At the a mean-field microkinetic model on r²SCAN+rVV10//rev-vdW-DF2 (worse than guessing on published processes) level, the two-step Ru(C6H6)(1,3-CHD) → H2O dosing sequence for thermal atomic layer deposition of Ru on the (0001) face of Ru (doses: 10 Pa for 2 s then 100 Pa for 10 s, with 5 s purges, chd: 1,3-cyclohexadiene) (remark: this model missed its lab check; the model has no sink for the precursor's carbon, so any that stays limits growth; unlimited, CVD-like growth from an endless supply of gas, with solid C favoured) shows a net Ru growth per cycle (100 °C) of 120 atoms/nm².